r²SCAN ΔSCF on r²SCAN+rVV10 geometries gives a Si atom (bonded to 2 F, and to O and Ir of the surface) of intact adsorbed SiF2 on Ir(111)-(2×2) with 0.25 ML of O in fcc sites (0.98 nm⁻² coverage) (remark: not checked against measurements; a bond of the surface opens) a work-function-corrected Si 2p3/2 binding energy shift vs. Si with 2 bonded F neighbours in SiF2 vapour (Φ of the adsorbate-free surface added) of -3.97 eV, an initial-state Si 2p3/2 binding energy shift (vs. Si bound to 2 F in gaseous SiF2, work function of the adsorbate-free surface added) of -0.23 eV and a final-state (FS) term of the Si 2p3/2 CLS (ref. Si bound to 2 F in SiF2 gas, adsorbate-free surface WF added) of -3.74 eV.
HSE06 ΔSCF on r²SCAN+rVV10 geometries predicts that a Si atom (in H4NSi; bonded to 2 H and N, and to N of the surface) of the adsorbed product of the step N-SiH2I* + NH3 → N-SiH2(NH2)* + HI (earlier: SiH2I2 binds at N-H and loses I as HI) on β-Si3N4(0001) with 6.0 NH2 and 6.0 NH per nm² (coverage 0.67 per nm²) (remark: not checked against measurements; the product may have lower forms) has a Si 2p3/2 XPS chemical shift vs. Si bonded to 2 H and 2 I in SiH2I2 vapor of -2.66 eV.